First-principles data

tetragonal Hf2Co2Ir2GaAl [No. 115], (001) surface, top layer a half layer of HfGa, then CoIr by DFT (r2SCAN) -> magnetic moment within the atomic spheres of the uppermost Co atoms 1.58 μ_B
monoclinic Rb2AgAs3Se6 [No. 14], substitutional barium on the rubidium site, 4e site (0.28, 0.63, 0.61) by DD-RSH-CAM (remark: further charges may be stable) -> (1+/0) donor level above the valence band 2.32 eV, (1+/0) donor level below the conduction band 0.31 eV
Ba2BiAlS5 [Pnma], (100) surface, ending in S over Bi, from the bulk band edges by hybrid DFT (HSE06) -> conduction band minimum below the vacuum level 3.20 eV
Pb3ZrTi2O9 [Pmm2], O vacancy, site 1d at 0.5 0.5 0.11, in the growth that favours it most by r2SCAN with HSE06 band edges -> defect formation energy with E_F halfway between the VBM and CBM 0.55 eV